formula & space group & system & method & RPBE energy relative to the mixture of competing phases [meV per atom] \\
\hline
CaMoTeO$_6$ & P$\bar{4}$2$_1$m, #113 & compare: mixture & RPBE against the same mixture & 20 \\
SrPd9As2P3 & P63/mmc & compare: mixture & RPBE against the same mixture & 23 \\
tricobalt boride & Pnma, #62 & compare: mixture & RPBE against the same mixture & 16 \\
LiPdH & P4/mmm & compare: mixture & RPBE against the same mixture & -11 \\
LiCa$_2$Pd$_2$ & Immm, #71 & compare: mixture & RPBE against the same mixture & -18 \\
SrAg$_4$Sb$_2$ & R$\bar{3}$m, #166 & compare: mixture & RPBE against the same mixture & 9 \\
CuMo3Te4 & P-1 & compare: mixture & RPBE against the same mixture & 69 \\
ZrBe$_2$ & P6/mmm, #191 & compare: mixture & RPBE against the same mixture & 18 \\